Simulation summary

Compound; Space group; System; Functional; Remark; Result
Ta2AlC MAX phase; P63/mmc; +2.4% biaxial strain in the (10-10) plane, other dimensions held; r2SCAN; without LO-TO splitting; ω_max(Γ) 651 cm^-1
Ba₂CdWO₆; I4/m; -; LAK; doubtful: it includes the strain energy of another functional's geometry; heat of formation -2.7 eV atom⁻¹